[GGA-PBEsol] ScZn2Ge (P4/mmm): θD from elastic constants = 402.4 K
[GGA-PBEsol] YZrLi2 (Fm-3m): θD from elastic constants = 285.4 K
[HSE] NaCa2AlS4 (I-42m) (remark: doubtful: it relaxed to a cell whose proportions differ from the given one's by over 8%): θD from elastic constants = 218.8 K
[PET-MAD-S 1.6 (machine-learned potential)] Cs3KH3Br (Pmmm): θD from elastic constants = 136.0 K